{"compound": "In-Ga-Zn oxide (amorphous, 5:1:6 metal atomic ratio)", "system": "O atom (bonded to 2 In, 1 Ga and 1 Zn; 2.82 Å from the defect) at an O vacancy holding two H (charge 0; as two H on metals; the missing O was bonded to 1 In and 3 Zn; nearest metals Zn at 1.9 Å, Zn at 1.9 Å, In at 2.1 Å, Zn at 2.2 Å and In at 3.6 Å)", "method": "r²SCAN", "remark": "not checked against measurements; a learned potential made the glass; with the core hole its sign may differ", "initial-state O 1s binding-energy shift (relative to its element's mean in the defect-free film) [eV]": 0.14, "initial-state O 1s binding-energy shift (relative to the same atom without the defect) [eV]": -0.04}